First-principles data

Ti2TaRu6Al3 (P-3m1), (10-10) surface, 7.4 Å film by HSE06 => DOS within ~0.2 eV of E$_F$ 0.435 states/eV per atom
tetragonal Pt$_2$HfSi$_2$ (I4/mmm) by HSE06 => DOS within ~0.2 eV of E$_F$ 0.411 states/eV per atom
monoclinic Cd$_2$MgTe$_3$(0 1 0) (Cc), film thickness 6.9 Å by HSE06 => average distance from each atom to its closest neighbor 2.763 angstrom, film thickness (nucleus to nucleus) 4.975 angstrom, minimum distance between any two atoms 2.738 angstrom
orthorhombic Cu$_3$NiO$_6$ (Cmmm), Cd replacing Cu (site 1 of 2), 1 of 9 replaced by r2SCAN => DOS within ~0.4 eV of E$_F$ 0.343 states/eV per atom, DOS spin polarization near E$_F$ -14.85 %, M$_{tot}$ per cell 10.07 μB, largest local spin magnetic moment μ$_{spin}$ 0.968 μB